r2SCAN run on orthorhombic Cu2Ni [Cmcm, orthorhombic] finished: θ_D from elastic constants = 411.9 K
EAM (force field) run on monoclinic Pt2Cu3Au3 [Pm, monoclinic], ordered, space group Pm, 43% unlike pairs finished: θ_D from elastic constants = 215.4 K